RPBE//rev-vdW-DF2 predicts that cyclo[C(CH2CH3)CH2CH2CHCHCH] adsorbed on Mo(111) (remark: the same calculation in rev-vdW-DF2 missed its lab check on binding energies) has a ΔG of adsorption at 200 °C and a pressure of 10 Pa, harmonic adsorbate model of 0.61 eV, a ΔG of adsorption at 300 °C and a pressure of 10 Pa, harmonic adsorbate model of 0.91 eV and a ΔG of adsorption at 400 °C and a pressure of 10 Pa, harmonic adsorbate model of 1.21 eV.